Simulation summary

At the r²SCAN+U level, Ba3FeNb2O9 in P-3m1 shows a density ρ of 6.37 g/cm³ and an energy relative to competing phases of -25 meV/atom.
According to r²SCAN+rVV10, Ag2PdP2O7 in C2/c has a density ρ of 5.21 g/cm³, an energy relative to competing phases of -16 meV/atom and an energy of cohesion of 4.71 eV/atom.
According to r²SCAN, Ga8O5(BO4)(BO3)3 in Cm has a density ρ of 4.35 g/cm³, an energy relative to competing phases of 31 meV/atom and an energy of cohesion of 5.51 eV/atom.
According to r²SCAN, Nb2TcOs in Fm-3m has a density ρ of 12.31 g/cm³, an energy relative to competing phases of 3 meV/atom, an energy of cohesion of 7.12 eV/atom and a density of states at the Fermi energy of 0.71 per eV per atom.
According to r²SCAN, potassium stannate in Pnma has a density ρ of 3.88 g/cm³, an energy relative to competing phases of -22 meV/atom and an energy of cohesion of 4.03 eV/atom. Experiment gives it a density of 3.83 g/cm³ (X-ray density, X-ray diffraction).
At the r²SCAN level, Sr3Si2As4 in C2/c shows a density ρ of 4.21 g/cm³, an energy relative to competing phases of -55 meV/atom and an energy of cohesion of 3.92 eV/atom.
According to r²SCAN+rVV10, SiPN3 in Pmn21 has a density ρ of 3.04 g/cm³, an energy relative to competing phases of 57 meV/atom and an energy of cohesion of 5.37 eV/atom.
At the r²SCAN+U level, Fe9Ti7O24 in P1 shows a density ρ of 4.81 g/cm³ and an energy relative to competing phases of 9 meV/atom.
At the r²SCAN level, MoSi2-type OsAl2 shows a density ρ of 9.79 g/cm³, an energy relative to competing phases of -87 meV/atom and an energy of cohesion of 5.73 eV/atom.
According to r²SCAN, MgGaAlTe4 in I-4 has a density ρ of 4.57 g/cm³, an energy relative to competing phases of 1 meV/atom and an energy of cohesion of 3.12 eV/atom.
According to r²SCAN, CaNdNiO4 in I4mm has a density ρ of 6.09 g/cm³, an energy relative to competing phases of 30 meV/atom and a density of states at the Fermi energy of 0.09 per eV per atom.
At the r²SCAN+U level, Cu11V6O26 in P-1 shows a density ρ of 4.82 g/cm³ and an energy relative to competing phases of 11 meV/atom. As measured, it has a density of 4.776 g/cm³ (fingerite, from X-ray cell).
At the r²SCAN level, Hf3TiN4 in Pm-3m shows a density ρ of 11.89 g/cm³, an energy relative to competing phases of 42 meV/atom, an energy of cohesion of 7.25 eV/atom and a density of states at the Fermi energy of 0.35 per eV per atom.
According to r²SCAN+U, Zr2MoO6 in P-1 has a density ρ of 6.08 g/cm³ and an energy relative to competing phases of 74 meV/atom.
According to r²SCAN, GeSi7 in R3m has a density ρ of 2.73 g/cm³, an energy relative to competing phases of 5 meV/atom and an energy of cohesion of 4.56 eV/atom.
At the r²SCAN+U level, LiFeSi4O10 in P2/c shows a density ρ of 2.50 g/cm³ and an energy relative to competing phases of 27 meV/atom.